Computed values

α-quartz silicon(IV) oxide, v(O)-C(Si), N↑ − N↓ equivalent to 1 μB at q = -1 and 0 μB at q = -2
functional: HISS
remark: it has rearranged away from the named sites; such values missed their lab check
emission width at 0 K (hole capture at charge -2): 0.64 eV

o-hafnium(IV) oxide (space group Pca2₁), W(Hf) center, N↑ − N↓ equivalent to 3 μB at q = -1 and 2 μB at q = -2
functional: DD-r2SCAN
remark: one charge is never the lowest (negative U); from an extrapolated curve; such barriers missed their lab check, and real ones can be far lower
classical capture barrier from the configuration-coordinate curves (electron capture at charge -1): 0.01 eV
Marcus capture barrier (electron capture at charge -1): 0.02 eV

amorphous In-Ga oxide (In:Ga = 1:5), O atom (bonded to 1 In and 2 Ga; 2.44 Å from the defect) at interstitial H (charge -1; as H on metal; nearest metals Ga at 1.5 Å, Ga at 2.6 Å, Ga at 2.7 Å, In at 2.8 Å and Ga at 3.1 Å)
functional: r²SCAN
remark: such values missed their lab check; a learned potential made the glass; usually not the lowest form at this charge; includes a lasting rearrangement of the glass
quadrupole coupling C_Q of ¹⁷O: 5.37 MHz
field-gradient asymmetry η: 0.51

elemental silicon (space group Fd3̄m), Na interstitial at the perfect screw dislocation, Burgers vector 1/2⟨110⟩, line along ⟨110⟩, core structure: glide set, reconstructed with a double period, one defect per 15.4 Å of line
functional: HSE06 on r2SCAN geometries
remark: the same calculation in r2SCAN missed its lab check; the clean core has a lower form, which was corrected for
binding energy to the dislocation (positive if they attract, Fermi level 0.22 eV above the valence band): 1.36 eV
binding energy to the dislocation (positive if they attract, Fermi level 0.95 eV above the valence band): 1.36 eV

In-Ga-Zn oxide (amorphous, 5:1:6 metal atomic ratio), Zn atom (bonded to 4 O; 2.97 Å from the defect) at an O vacancy (charge +2; the missing O was bonded to 1 In and 2 Zn; nearest metals In at 2.2 Å, Zn at 2.7 Å, Zn at 2.8 Å, Zn at 2.8 Å and Zn at 3.0 Å)
functional: r²SCAN
remark: not checked against measurements; a learned potential made the glass; includes a lasting rearrangement of the glass; without the cell's charged background, about 0.2 eV higher per unit of positive charge; with the core hole its sign may differ
initial-state Zn 1s binding-energy shift (relative to its element's mean in the defect-free film): 0.01 eV
initial-state Zn 1s binding-energy shift (relative to the same atom without the defect): -0.27 eV

amorphous Ga-Zn oxide (Ga:Zn = 1:5), O atom (bonded to 3 Zn; 3.28 Å from the defect) at interstitial H (charge +1; as a hydroxyl; nearest metals Ga at 2.4 Å, Zn at 2.4 Å, Zn at 2.5 Å, Ga at 2.6 Å and Zn at 2.7 Å)
functional: r²SCAN
remark: not checked against measurements; a learned potential made the glass; without the cell's charged background, about 0.2 eV higher per unit of positive charge; with the core hole its sign may differ
initial-state O 1s binding-energy shift (relative to its element's mean in the defect-free film): -0.59 eV
initial-state O 1s binding-energy shift (relative to the same atom without the defect): -0.11 eV

bare TiN (100) substrate, C atom (in C2H6ClSi; bonded to 3 H and Si; one of 2 alike) of reacted SiMe2Cl2 (split into C2H6ClSi (on Ti) and Cl (on Ti)), surface concentration Γ = 0.86 nm⁻²
functional: RPBE ΔSCF on r2SCAN+rVV10 geometries
remark: not checked against measurements; other products may be lower; the hole is probably overscreened in this small cell
core-level C 1s binding-energy shift (relative to C bonded to 3 H and Si in gaseous SiMe2Cl2, after adding the adsorbate-free surface's work function): -3.50 eV

aqueous-phase oxidation of Si(OH)₃-GeH₃ (a cluster representing SiGe) at the Si-Ge bond by the ClO⁻ ion, 3 extra explicit waters, c(etchant) = 1 mol/L, oxidation in one step
functional: B3LYP-D4/C-PCM
remark: this method missed its lab check; only the oxidant's O transfer was searched, and its Cl transfer may be much faster; ωB97M-V's barriers for Ge and SiGe are far above those from measured etch rates
Gibbs energy rise at 25 °C (between the two points that set ωB97M-V's barrier): 46.7 kJ/mol

gold dialuminide (space group Fm3̄m), vacancy-mediated Li diffusion, on the Al sublattice, in a pair with one Al vacancy
functional: RPBE on r2SCAN geometries
remark: not checked against measurements
solute-vacancy binding energy (positive if they attract): 0.13 eV

In-Ga-Zn oxide (amorphous, 1:1:4 metal atomic ratio), Ga atom (neighbours O at 1.80, 1.81, 1.83 and 1.84 Å; nearest metal Zn at 2.99 Å), pristine, quenched model 5
functional: HSE06 ΔSCF on r2SCAN geometries
remark: not checked against measurements; a learned potential made the glass
core-level Ga 2p binding-energy shift (relative to its element's mean in the defect-free film): -0.32 eV

α-quartz germanium(IV) oxide (space group P3₁21), Moᵢ center
functional: DD-RSH-CAM
remark: a lower state may be missing; less sure for a partly filled d or f shell; the host's gap may be too wide; this method missed its lab check
transition level below conduction band (+3/+1): 3.43 eV

amorphous In-Ga-Zn oxide (In:Ga:Zn = 1:3:6), Ga atom (bonded to 4 O; 3.82 Å from the defect) at interstitial H (charge -1; as H on metal; nearest metals Zn at 1.6 Å, Zn at 1.8 Å, Zn at 2.6 Å, Ga at 2.9 Å and Ga at 3.4 Å)
functional: HSE06 on r2SCAN geometries
remark: such values missed their lab check; a learned potential made the glass; usually not the lowest form at this charge; includes a lasting rearrangement of the glass
quadrupole coupling C_Q of ⁷¹Ga: -22.3 MHz

a-InGaZnO₄ terminated by OH at an areal density of 6.9 nm⁻², band of the C-C stretch of CH3 bonded to C (one mode per cell) at the reacting site after the step O-H* + ZnEt2 → O-ZnEt* + C2H6, simulation cell of 1.2 nm²
functional: GGA-PBEsol
remark: one small patch, and a learned potential made the glass; the product may have lower forms
mean length of the stretching bonds: 1.527 Å

wurtzite aluminium nitride, Hᵢ-Ti(Al), charge -1, spin 1/2, about Cs symmetry, nucleus: Ti with 1 H at 1.73 Å and 4 N at 1.99 to 2.13 Å, part of the defect and with the most spin
functional: DD-PBE0 on HSE06 geometries
remark: not checked against measurements
quadrupole coupling eQVzz/h of ⁴⁷Ti: -58.0 MHz

α-aluminum(III) oxide (space group R3̄c), Taᵢ center, overall spin moment 0 μB when the defect charge is +3, 1 μB when it is +2, metastable arrangement when it is +2
functional: r²SCAN
remark: one charge is never the lowest (negative U); it has rearranged away from the named sites; this method missed its lab check
transition level above valence band (+3/+2): 4.66 eV
transition level below conduction band (+3/+2): 2.49 eV

reconstructed C54 TiSi₂(001) slab with 3.8 O per nm² adsorbed, reaction O(g) → O(surface), cell area 1.57 nm²
functional: RPBE//r2SCAN+rVV10
remark: not checked against measurements; a rebuilt layer, which a real surface needn't reach
mean reaction energy (from zero up to this coverage): -6.43 eV